{"formula": "SiO2/Si(111)", "case": "Si atom (bonded to 3 Si at 2.36 to 2.37 Å; 0.0 Å from the defect's centre; 0.4 Å into the Si from the interface) at a Si dangling bond (backed by three Si, a centre of the Pb family) (charge -1; 0.4 Å into the Si from the interface) in a stack", "xc": "PBEsol ΔSCF on HSE06 geometries", "remark": "atoms' shifts narrowly missed their lab check; one small model of the interface; the frozen core made Si's shifts 12% too large in test molecules", "ΔEB(Si 2p) relative to the same atom in the defect-free system [eV]": -1.30, "initial-state contribution to the Si 2p core-level shift relative to the same atom without the defect [eV]": -1.07, "final-state relaxation contribution to the Si 2p BE shift vs. the same atom with no defect [eV]": -0.23}
{"formula": "nitrided SiO2 on the polar faces of 4H-SiC", "case": "Si atom (bonded to 1 H at 1.77 Å and 4 C at 1.90 to 1.94 Å; bonded to the added H; 6.5 Å into the 4H-SiC from the interface at the C face (000-1) of 4H-SiC) at interstitial H (charge -1; 7.1 Å into the 4H-SiC from the interface at the C face (000-1) of 4H-SiC) in a stack", "xc": "HSE06 ΔSCF", "remark": "atoms' shifts narrowly missed their lab check; one small model of the interface; the frozen core made Si's shifts 12% too large in test molecules", "ΔEB(Si 2p) relative to the same atom in the defect-free system [eV]": -0.55}
{"formula": "diamond cubic elemental silicon", "case": "substitutional scandium atom (Sc_Si), charge -1, atom: Si with 3 Si at 2.32 Å and 1 Sc at 2.60 Å, 2.6 Å from the defect", "xc": "r2SCAN ΔSCF", "remark": "such values missed their lab check; one k-point can split like atoms by about 0.3 eV; the frozen core may make Si's shifts 10 to 20% too large", "Si 2p core-level shift relative to the perfect crystal [eV]": -1.21, "initial-state Si 2p binding-energy shift with respect to the pristine crystal [eV]": -1.21, "core-hole screening component of the silicon 2p XPS chemical shift vs. the defect-free crystal [eV]": 0.00}